Computed values

PET-OMat-S+D3(BJ) (machine-learned potential) run on sodalite-type Cd4Al6O12S finished: volume per atom = 15 Å³ per atom
rSCAN run on Cs3AuS (P63/mmc) finished: computed band gap = 2.0 eV
HSE06 run on Ni4TiSnO8 (F-43m, No. 216) (remark: not the ground state) finished: largest on-site spin moment = 1.692 Bohr magnetons
HSE06@PBE run on CdTeMoO6, atomically thin sheet finished: E_vac − E_VBM = 8.9 eV
GW (G0W0 from LDA) run on TiSiO4 (Cmmm, No. 65), +1.6% equibiaxial strain in (001), other strain components zero finished: computed band gap = 2.8 eV
HSE06@PBE run on NaNO3 (R3m, No. 160), fixed AgNO3 cell finished: computed lowest direct band-gap energy E_dir = 4.719 eV
rVV10 run on Sn3Ge3SeS2Te3 (Cm, No. 8) finished: volume per atom = 28 Å³ per atom
PET-MAD-S 1.6 (machine-learned potential) run on B2 NbRu (Pm-3m) (remark: doubtful: the cell is unstable against strain in DFT) finished: Voigt–Reuss–Hill shear modulus = 38.06 GPa, Hill-averaged Young's modulus = 106.6 GPa, elastic constant C11 = 215.7 GPa, elastic constant C12 = 160.8 GPa, elastic constant C44 = 47.39 GPa
TASK run on Ge5Si3 (P3m1, No. 156) finished: computed band gap = 0.7 eV
PBE+D3(BJ) run on W3ReS8 (P-6m2, No. 187), at 1.5 GPa finished: density of states within about 0.4 eV of the Fermi energy = 0.243 states/eV per atom
PET-MAD-S 1.6 (machine-learned potential) run on HfZrC2 (R-3m, No. 166), biaxially strained by -2% in the (0001) plane finished: minimum optical phonon frequency ω_min at the Γ point (imaginary modes negative) = 142.0 cm^-1
PBEsol run on Sn2GePb5 (P3m1, No. 156), [0001] axis strained uniaxially by +0.75% finished: volume per atom = 37 Å³ per atom
PBEsol run on FeTi2S4 (C2/m, No. 12) finished: volume per atom = 15 Å³ per atom
PBEsol run on Zr2InC MAX phase (P63/mmc), -1.5% biaxial strain in the (0001) plane finished: density of states within about 0.2 eV of the Fermi energy = 0.284 states/eV per atom, strain energy E_s = 8.398 meV/atom, mean in-plane stress (negative in compression) = -4.735 GPa
rev-vdW-DF2 run on AlBN2 (P-3m1, No. 164) finished: hole eff. mass (directional harmonic avg.) = 3.106 m_e
HSE06 run on In4Se3S (P3m1, No. 156) finished: computed band gap = 1.2 eV